Computed values

According to r²SCAN+SOC, BaPd4SnP2 in P4/mmm has an average DOS within approximately ±0.4 eV of the Fermi level of 0.537 states/eV per atom. According to DFT-PBEsol, GaIn₂Zr in P4/mmm has an average DOS within approximately ±0.4 eV of the Fermi level of 0.427 states/eV per atom. According to DFT-r2SCAN, Nb substituting for Ti (next to 8 Al and 4 Ti) in Ti3InAl2 in P4/mmm (1 in 12) has an average DOS within approximately ±0.4 eV of the Fermi level of 0.742 states/eV per atom. At the r²SCAN+rVV10 level, a neutral interstitial hydrogen atom (Hᵢ) in Mn₂TaS₆ in C2/m (27 atoms per supercell) shows an average DOS within approximately ±0.4 eV of the Fermi level of 0.351 states/eV per atom, a spin polarization P close to the Fermi level of -28.88 %, a M_tot per cell of 14.53 Bohr magnetons and a maximum site-projected spin moment of 2.823 Bohr magnetons. According to DFT-r2SCAN, a neutral aluminum-on-tin antisite defect (AlSn) (4-fold site) in Sn₃AlIr₄La₂ in P4̄m2 (30 atoms per supercell) has an average DOS within approximately ±0.4 eV of the Fermi level of 0.559 states/eV per atom. According to SCAN+rVV10, SnCu₄Ba₂Sb₃ in P4̄m2 has an average DOS within approximately ±0.4 eV of the Fermi level of 0.331 states/eV per atom. At the DFT-r2SCAN level, a neutral Ir vacancy in La4IrSe2S in P2/m (32-atom cell) shows an average DOS within approximately ±0.4 eV of the Fermi level of 0.679 states/eV per atom. According to BEEF-vdW, Nb2Co3Ir3 in Fmmm has an average DOS within approximately ±0.4 eV of the Fermi level of 0.816 states/eV per atom and a NbIr₃–NbCo₃ mixing energy (Pm3̄m endmembers as reference) of 9.829 meV atom⁻¹. At the HSE12s level, MoW₃Ta₂N₆ in Cm shows an average DOS within approximately ±0.4 eV of the Fermi level of 0.390 states/eV per atom. At the HISS level, a neutral indium-site vacancy (VIn) in In₂Zr₈C₃N₃ in P3̄m1 (48 atoms per supercell) shows an average DOS within approximately ±0.4 eV of the Fermi level of 0.271 states/eV per atom. According to r²SCAN+rVV10+SOC, AgPd₂Mg in P4/mmm has an average DOS within approximately ±0.4 eV of the Fermi level of 0.305 states/eV per atom. According to DFT-PBEsol, a germanium-for-aluminum substitution (Ge_Al) in Al₁₂V in Im3̄ (1 in every 24 substituted) has an average DOS within approximately ±0.4 eV of the Fermi level of 0.498 states/eV per atom.